Calculated properties

Task: estimate the DFT-PBEsol result for neutral Va_{N} (site 1 of 3) in titanium niobium nitride (Ti4NbN5) in R-3m, rhombohedral (40-site supercell).
Answer: avg. 1NN radial relaxation around the defect (+ outward, − inward) 0.030 Å and greatest distance moved by any host atom 0.054 Å